First-principles data

ωB97M-V/SMD//B3LYP-D4 with no outer waters gives [MoO(OH)3(H2O)] dissolved in water (distorted trigonal bipyramidal, doublet) an intrinsic atomic orbital (IAO) charge of the Mo atom of 1.84 e, a mean IAO charge of the hydroxo ligands of -0.47 e, an oxo oxygen partial charge from intrinsic atomic orbital analysis of -0.63 e, an intrinsic atomic orbital (IAO) charge of the aqua ligand of 0.20 e, an IAO charge on the most positive H of 0.447 e and a spin population ρs(Mo) of 0.99.

ωB97M-V/SMD//B3LYP-D4 with no outer waters gives the aqueous species MoO3(C2H3NO2)²⁻ (distorted trigonal bipyramidal, singlet, ligand bound by 1 O on N and 1 carbonyl O; ligand, in any protonation state: acetohydroxamate) an intrinsic atomic orbital (IAO) charge of the Mo atom of 1.80 e, an intrinsic atomic orbital charge on the acetohydroxamate ligand of -1.25 e and a mean intrinsic atomic orbital (IAO) charge per oxo group of -0.85 e.

ωB97M-V/SMD//B3LYP-D4 with no outer waters gives [MoO2F2(OH)]⁻(aq) (distorted trigonal bipyramidal, singlet) an intrinsic atomic orbital (IAO) charge of the Mo atom of 2.00 e, an average F ligand charge (IAO) of -0.62 e, a mean intrinsic atomic orbital (IAO) charge per oxo group of -0.66 e, an IAO fragment charge of the hydroxido ligand of -0.45 e and an IAO charge on the most positive H of 0.404 e.

ωB97M-V/SMD//B3LYP-D4 with no outer waters predicts that aqueous [MoO2(C2H4NO2)(C2H5NO2)(OH)] (distorted octahedral, singlet, ligand bound by 1 amine N and 2 carboxyl O, protonated at amine N; ligand, in any protonation state: glycinate) has an intrinsic atomic orbital (IAO) charge of the Mo atom of 1.85 e, a total IAO charge on coordinated C2H4NO2 of -0.43 e, a total IAO charge on coordinated C2H5NO2 of 0.28 e, an IAO fragment charge of the hydroxido ligand of -0.42 e, a mean intrinsic atomic orbital (IAO) charge per oxo group of -0.64 e and an IAO charge on the most positive H of 0.396 e.

ωB97M-V/SMD//B3LYP-D4 with no outer waters gives [MoF3(H2O)3] dissolved in water (spin-3/2 octahedral complex) an intrinsic atomic orbital (IAO) charge of the Mo atom of 1.55 e, an average F ligand charge (IAO) of -0.68 e, an average IAO charge per water ligand of 0.17 e, an IAO charge on the most positive H of 0.441 e and a spin population ρs(Mo) of 2.78.

ωB97M-V/SMD//B3LYP-D4 with no outer waters predicts that [MoO2(C9H6NO)(OH)(H2O)] dissolved in water (distorted octahedral, singlet, ligand bound by 1 phenolic O and 1 ring N; ligand, in any protonation state: 8-hydroxyquinolinate) has an intrinsic atomic orbital (IAO) charge of the Mo atom of 1.85 e, an intrinsic atomic orbital charge on the 8-hydroxyquinolinate ligand of -0.32 e, an IAO fragment charge of the hydroxido ligand of -0.40 e, a mean intrinsic atomic orbital (IAO) charge per oxo group of -0.62 e, an intrinsic atomic orbital (IAO) charge of the aqua ligand of 0.11 e and an IAO charge on the most positive H of 0.433 e.

ωB97M-V/SMD//B3LYP-D4 with no outer waters gives aqueous [MoO2(OH)(H2O)3]⁺ (distorted octahedral, singlet) an intrinsic atomic orbital (IAO) charge of the Mo atom of 1.90 e, an average IAO charge per water ligand of 0.18 e, a mean intrinsic atomic orbital (IAO) charge per oxo group of -0.55 e, an IAO fragment charge of the hydroxido ligand of -0.33 e and an IAO charge on the most positive H of 0.454 e.

ωB97M-V/SMD//B3LYP-D4 with no outer waters gives the aqueous species MoF4(OH)2²⁻ (spin-1 octahedral complex) an intrinsic atomic orbital (IAO) charge of the Mo atom of 1.81 e, an average F ligand charge (IAO) of -0.70 e, a mean IAO charge of the hydroxo ligands of -0.51 e, an IAO charge on the most positive H of 0.383 e and a spin population ρs(Mo) of 1.82.

ωB97M-V/SMD//B3LYP-D4 with no outer waters predicts that the aqueous species MoO3(O2)²⁻ (roughly trigonal bipyramidal, singlet, ligand bound by 2 O; ligand, in any protonation state: peroxide) has an intrinsic atomic orbital (IAO) charge of the Mo atom of 1.82 e, a total IAO charge on coordinated O2 of -1.18 e and a mean intrinsic atomic orbital (IAO) charge per oxo group of -0.88 e.

ωB97M-V/SMD//B3LYP-D4 with no outer waters gives [Mo(OH)4(H2O)2] dissolved in water (distorted octahedral, triplet) an intrinsic atomic orbital (IAO) charge of the Mo atom of 1.69 e, a mean IAO charge of the hydroxo ligands of -0.50 e, an average IAO charge per water ligand of 0.15 e, an IAO charge on the most positive H of 0.439 e and a spin population ρs(Mo) of 1.86.

ωB97M-V/SMD//B3LYP-D4 with no outer waters predicts that the aqueous species MoO2F3(OH)²⁻ (distorted octahedron, spin multiplicity 1) has an intrinsic atomic orbital (IAO) charge of the Mo atom of 1.98 e, an average F ligand charge (IAO) of -0.70 e, a mean intrinsic atomic orbital (IAO) charge per oxo group of -0.69 e, an IAO fragment charge of the hydroxido ligand of -0.49 e and an IAO charge on the most positive H of 0.391 e.

ωB97M-V/SMD//B3LYP-D4 with no outer waters predicts that aqueous [MoO2Cl2(OH)(H2O)]⁻ (distorted octahedral, singlet) has an intrinsic atomic orbital (IAO) charge of the Mo atom of 1.72 e, an average Cl ligand charge (IAO) of -0.61 e, an IAO fragment charge of the hydroxido ligand of -0.42 e, a mean intrinsic atomic orbital (IAO) charge per oxo group of -0.58 e, an intrinsic atomic orbital (IAO) charge of the aqua ligand of 0.09 e and an IAO charge on the most positive H of 0.426 e.

ωB97M-V/SMD//B3LYP-D4 with no outer waters predicts that [MoF(H2O)5]2+ in water (spin-3/2 octahedral complex) has an intrinsic atomic orbital (IAO) charge of the Mo atom of 1.59 e, an IAO-derived charge of ligand F of -0.63 e, an average IAO charge per water ligand of 0.21 e, an IAO charge on the most positive H of 0.450 e and a spin population ρs(Mo) of 2.84.

ωB97M-V/SMD//B3LYP-D4 with no outer waters predicts that [Mo(OH)3(H2O)3]+ (solvent: water) (distorted octahedral, triplet) has an intrinsic atomic orbital (IAO) charge of the Mo atom of 1.73 e, an average IAO charge per water ligand of 0.19 e, a mean IAO charge of the hydroxo ligands of -0.44 e, an IAO charge on the most positive H of 0.448 e and a spin population ρs(Mo) of 1.89.

ωB97M-V/SMD//B3LYP-D4 with no outer waters predicts that aqueous [MoOCl2(OH)(H2O)2] (distorted octahedral, doublet) has an intrinsic atomic orbital (IAO) charge of the Mo atom of 1.60 e, an average Cl ligand charge (IAO) of -0.51 e, an oxo oxygen partial charge from intrinsic atomic orbital analysis of -0.47 e, an average IAO charge per water ligand of 0.16 e, an IAO fragment charge of the hydroxido ligand of -0.42 e and an IAO charge on the most positive H of 0.449 e.

ωB97M-V/SMD//B3LYP-D4 with no outer waters predicts that aqueous [MoO3F2(H2O)]²⁻ (distorted octahedral, singlet) has an intrinsic atomic orbital (IAO) charge of the Mo atom of 1.87 e, an average F ligand charge (IAO) of -0.72 e, a mean intrinsic atomic orbital (IAO) charge per oxo group of -0.83 e, an intrinsic atomic orbital (IAO) charge of the aqua ligand of 0.07 e and an IAO charge on the most positive H of 0.418 e.

ωB97M-V/SMD//B3LYP-D4 with no outer waters gives aqueous [MoO(NH2OH)(OH)3] (distorted square pyramidal, doublet, ligand bound by 1 O on N, protonated at amine N; ligand, in any protonation state: hydroxylamine) an intrinsic atomic orbital (IAO) charge of the Mo atom of 1.81 e, a total IAO charge on coordinated NH2OH of 0.30 e, a mean IAO charge of the hydroxo ligands of -0.49 e, an oxo oxygen partial charge from intrinsic atomic orbital analysis of -0.66 e, an IAO charge on the most positive H of 0.402 e and a spin population ρs(Mo) of 0.98.

ωB97M-V/SMD//B3LYP-D4 with no outer waters predicts that [MoO3(C2H4NO2)]⁻(aq) (distorted trigonal bipyramidal, singlet, ligand bound by 1 O on N and 1 carbonyl O, protonated at amide N; ligand, in any protonation state: acetohydroxamate) has an intrinsic atomic orbital (IAO) charge of the Mo atom of 1.82 e, an intrinsic atomic orbital charge on the acetohydroxamate ligand of -0.43 e, a mean intrinsic atomic orbital (IAO) charge per oxo group of -0.80 e and an IAO charge on the most positive H of 0.364 e.